Formula & Symmetry & Theory & Result \\
\hline
Lu2TiO5 & Pnma & r²SCAN shifted to the HSE06 gap & refractive index at 589 nm for light polarized along a 2.10; real part of the refractive index for E ∥ b at 589 nm 2.18; refractive index at 589 nm for light polarized along c 2.08 \\
monoclinic B$_{5}$GdNiO$_{10}$ & P2$_{1}$/c & r²SCAN+U shifted to the HSE06 gap & index of refraction at 10° to the a-axis for a wavelength of 589 nm 1.76; real part of the refractive index for E ∥ b at 589 nm 1.79; refractive index approximately perpendicular to (001) at a wavelength of 589 nm 1.80 \\
Ac2NSeBr & C2/m & r²SCAN+rVV10 shifted to the HSE06 gap & refractive index approximately perpendicular to (001) at a wavelength of 589 nm 2.31; real part of the refractive index for E ∥ b at 589 nm 2.45; index of refraction at 8° to the a-axis for a wavelength of 589 nm 2.48 \\
SrAsH & R3m & r²SCAN shifted to the HSE06 gap & ordinary index n$_{o}$ at 589 nm (E ⊥ c) 2.86; refractive index at 589 nm for light polarized along c 2.70 \\
monoclinic CaCrCuTe$_{3}$ & P2$_{1}$/m & r²SCAN+rVV10 shifted to the HSE06 gap & index of refraction at 35° to the a-axis for a wavelength of 589 nm 3.14; real part of the refractive index for E ∥ b at 589 nm 3.40; RI at 589 nm (48° from the c axis) 3.91 \\
orthorhombic ferric molybdate & - & r²SCAN+U shifted to the HSE06 gap & refractive index at 589 nm for light polarized along a 2.04; real part of the refractive index for E ∥ b at 589 nm 2.06; refractive index at 589 nm for light polarized along c 2.05 \\
orthorhombic AgCl$_{4}$HgNa & Imma & r²SCAN+rVV10 shifted to the HSE06 gap & refractive index at 589 nm for light polarized along a 2.06; real part of the refractive index for E ∥ b at 589 nm 2.19; refractive index at 589 nm for light polarized along c 1.96 \\
orthorhombic C$_{7}$H$_{8}$ClNOZn & P2$_{1}$2$_{1}$2$_{1}$ & r²SCAN+rVV10 shifted to the HSE06 gap & refractive index at 589 nm for light polarized along a 1.69; real part of the refractive index for E ∥ b at 589 nm 1.82; refractive index at 589 nm for light polarized along c 1.70 \\